{"formula": "amorphous In2O3 with one added Ru atom", "case": "net charge +4, mean of per-cell minimum-energy sites", "xc": "DFT (r2SCAN)", "remark": "a learned potential made the glass; charge or spin leaves the guest in some cells; an electronic state is unsure", "Bader effective charge of Ru, positive for electron loss [e]": 1.93, "total spin magnetic moment [μB]": 2}
{"formula": "ruthenium (0001) bearing a complete H adlayer in the fcc positions", "case": "surface Ru atom (bonded to 2 H and 9 Ru, and to N of the adsorbate; 0.1 Å above the adsorbate-free surface's top heavy atom; one of 3 alike) beside reacted atomic N (turned into NH (with H from the slab, on Ru)), at a coverage of 0.99/nm²", "xc": "r2SCAN on r2SCAN+rVV10 geometries", "remark": "other products may be lower", "Ru Bader charge (ground state) [e]": 0.32, "Bader charge of Ru with the core hole (hole charge included) [e]": -0.01}
{"formula": "a-SiO2 with one OH per six Si and one extra Ru atom", "case": "net charge -1, mean of per-cell minimum-energy sites", "xc": "DFT (r2SCAN)", "remark": "the glass is a bond-switching model", "Bader effective charge of Ru, positive for electron loss [e]": 0.23, "total spin magnetic moment [μB]": 1}
{"formula": "an extra Ru atom in amorphous Zr2Al2O7", "case": "charge 0, mean over cells' lowest sites", "xc": "DFT (r2SCAN)", "remark": "a learned potential made the glass", "Bader effective charge of Ru, positive for electron loss [e]": 0.26, "total spin magnetic moment [μB]": 0}
{"formula": "amorphous Nb2O5 with one added Ru atom", "case": "defect charge +3, ensemble average over cells", "xc": "DFT (r2SCAN)", "remark": "a learned potential made the glass", "Bader net charge q_B of Ru at the initial site of the migration path [e]": 1.60, "net spin moment at the start of migration [μB]": 1, "first-neighbor distance of Ru at the starting point of the migration path [Å]": 1.96, "E_strain of the glass (initial state of migration) [eV]": 3.55}
{"formula": "clean RuAl(110) surface", "case": "surface Ru atom (bonded to 6 Al and 4 Ru, and to W of the adsorbate; 0.4 Å below the adsorbate-free surface's top heavy atom) beside intact adsorbed WF6, at a coverage of 1.00/nm²", "xc": "r2SCAN on r2SCAN+rVV10 geometries", "remark": "partly dissociated, with a bond stretched by over 18%; at best metastable, as a reacted form is lower", "Ru Bader charge (ground state) [e]": -1.64, "Bader charge of Ru with the core hole (hole charge included) [e]": -1.62}
{"formula": "amorphous Ta2O5 with one added Ru atom", "case": "defect charge +3, ensemble average over cells", "xc": "DFT (r2SCAN)", "remark": "a learned potential made the glass", "Bader net charge q_B of Ru at the initial site of the migration path [e]": 1.55, "net spin moment at the start of migration [μB]": 1, "first-neighbor distance of Ru at the starting point of the migration path [Å]": 1.96, "E_strain of the glass (initial state of migration) [eV]": 4.83}
{"formula": "Ru adatom on free-standing 1H-WS2 monolayer with a WS_6 vacancy, one W removed with all six nearest S", "case": "at its landing site", "xc": "r2SCAN+rVV10", "Bader effective charge of Ru, positive for electron loss [e]": -0.20, "Ru magnetic moment (Hirshfeld) [μB]": 1.88, "total spin magnetic moment [μB]": 2, "d_min(Ru–W) [Å]": 2.91}